Calculated properties

| crystal | space group | case | theory | calculated band gap [eV] | observed |
|---|---|---|---|---|---|
| HfZrO4 | P21/m | +2% biaxial strain in the (001) plane | HSE06@PBE | 6.24 | - |
| LiBiBr4 | - | isolated sheet, biaxial in-plane strain ε = -0.5% | HSE06 | 3.34 | - |
| Ba2LaTaO6 | Pmm2 | - | HSE06 | 4.43 | - |
| black arsenic | - | - | HSE06 | 0.00 | band gap 0.3 eV (black arsenic, direct, bulk) |